Simulation summary

r²SCAN predicts that Ge13Si16P3 (P1, No. 1) has a mean Bader charge on germanium atoms of -0.13 e, a mean Bader charge on silicon atoms of 0.33 e and a mean Bader charge on phosphorus atoms of -1.20 e. r²SCAN predicts that MgCu2 (Fd-3m) has an optical dielectric constant (real part, 633 nm) of -16 and an optical dielectric constant (imaginary part, 633 nm) of 11. r²SCAN gives Hf3Ti3In2 (Pmmm) a N_5d(EF) of Hf in states/(eV·Hf atom) of 0.72, a N_3d(EF) of Ti in states/(eV·Ti atom) of 0.84, a N_5s(EF) of In in states/(eV·In atom) of 0.007 and a N_5p(EF) of In in states/(eV·In atom) of 0.16. r2SCAN+rVV10 gives Bi5In3Ba2 (Ibam, No. 72) a N_5d(EF) of Ba in states/(eV·Ba atom) of 0.24, a N_5s(EF) of In in states/(eV·In atom) of 0.11, a N_5p(EF) of In in states/(eV·In atom) of 0.18, a N_6s(EF) of Bi in states/(eV·Bi atom) of 0.037 and a N_6p(EF) of Bi in states/(eV·Bi atom) of 0.33.